Calculated properties

[DFT (PBEsol)] Cu2NiWO6 (R3): net spin moment = 0.40 Bohr magnetons per atom
[DFT (r2SCAN)] CeZn5 (P6/mmm): net spin moment = 0.17 Bohr magnetons per atom
[DFT (PBEsol)] Co2AgCu (P2/m), +0.75% biaxial strain in the (001) plane: net spin moment = 0.82 Bohr magnetons per atom
[DFT (PBEsol)] MnFeCo3Ni3 (P-4m2), +3.6% biaxial strain in the (001) plane, other dimensions held: net spin moment = 1.52 Bohr magnetons per atom